At the PBEsol level, Nb on Ru's site at the prismatic ⟨a⟩ edge dislocation in hexagonal Ru (space group No. 194) (Burgers vector b = 1/3⟨11-20⟩, dislocation line ∥ [0001], glide plane (1-100), defect spacing along the line 8.5 Å) (remark: the same calculation in r2SCAN missed its lab check in other metals) shows a dislocation binding energy E_b (E_b > 0 means attraction) of 1.25 eV.
At the PBEsol level, a cluster of 2 W atoms on the 2×1-reconstructed Si(100) surface with one F adsorbed on each dimer atom (lowest energy found, reactions with the surface allowed) (remark: the same calculation in r2SCAN+rVV10 missed its lab check; an atom lies within the surface; it reacts with the surface, and a lower structure may well be missing) shows a −E_form per atom of the adsorbed cluster, relative to isolated adatoms (positive = stable) of 1.19 eV, an energy per atom relative to the bulk metal of 2.73 eV and an average binding energy per atom of the supported cluster, free-atom reference (positive = bound) of 6.42 eV.
According to HSE06 on r2SCAN geometries, an O atom (bonded to 4 In; 2.93 Å from the defect) at an O vacancy holding one H (charge -1; as H on metal; the missing O was bonded to 3 In and 1 Ga; nearest metals Ga at 1.7 Å, In at 2.4 Å, In at 2.6 Å, In at 2.9 Å and In at 3.4 Å) in amorphous In-Ga-Zn-O (In:Ga:Zn = 3:1:1) (remark: such values missed their lab check; a learned potential made the glass; it may ionize in a larger cell; metals trap two of the electrons, and in HSE06 such forms are almost never as stable as charge +1; includes a lasting rearrangement of the glass) has a ¹⁷O quadrupolar coupling constant C_Q of 2.96 MHz.
At the RPBE//rev-vdW-DF2 level, Si2H6_ads + Cl_ads → SiH3SiH2_ads + HCl_ads on the Si termination of hexagonal MoSi2(10-11) (remark: not checked against measurements; a bond is so stretched that an adsorbate may be little more than its pieces) shows an energy of reaction with all species adsorbed separately of 0.52 eV.
At the r2SCAN level, an O atom (bonded to 2 In, 1 Ga and 1 Zn; 3.15 Å from the defect) at an O vacancy holding two H (charge 0; as two H on metals; the missing O was bonded to 1 Ga and 3 Zn; nearest metals Zn at 1.7 Å, Zn at 1.9 Å, Zn at 2.5 Å, Ga at 3.1 Å and In at 3.4 Å) in amorphous InGaZnO4 (remark: not checked against measurements; a learned potential made the glass; with the core hole its sign may differ) shows an initial-state oxygen 1s core-electron binding energy minus its mean value in the film without defects of -0.43 eV and an initial-state O 1s core-level shift (CLS) from the same atom's binding energy in the pristine structure of -0.10 eV.
At the r2SCAN+rVV10 level, the reaction HfCl4 → HfCl3* + Cl* (dissociative adsorption) on Pt(111) surface, no adsorbates or surface termination groups (surface cell area 1.07 nm²) (remark: its electronic state is in doubt) shows a d(Hf–Cl) at the TS (bond cleaved) of 3.16 Å and a lower bound on the imaginary frequency of the transition state of 64 cm^-1.
According to TASK on r2SCAN geometries, the F-43m InP host with tellurium incorporated at 3.12% of the phosphorus lattice positions (6.1×10²⁰ cm⁻³) (ordered neutral dopants, r2SCAN+rVV10 lattice parameters of the pristine host, spin-orbit coupling neglected) (remark: not checked against measurements; the sampled k-points may miss some valleys) has an ε_F − ε_c for the undoped host with a jellium background at matched electron concentration of 0.738 eV.
According to r2SCAN+rVV10, the reaction H* + H* → H2(g) (recombinative desorption) at neighbouring atoms of two dimers in one row (Ge-H and Ge-H) on H-covered Si0.75Ge0.25(001)-(2×1) under −1.0% epitaxial strain, commensurate with Si (surface cell area 2.36 nm²) (remark: one random arrangement of the alloy) has a zero-point energy difference between transition state and initial state of -0.07 eV and a zero-point vibrational energy (ZPVE) correction to the reaction energy for forming the separated products of -0.14 eV.